Calculated properties

When the KPdSn3(0 0 1) surface (I4mm, no. 107) is calculated with PET-MAD, the adsorption energy of intact CO2 from a machine-learned potential, with geometries optimized by the same potential is -0.80 eV.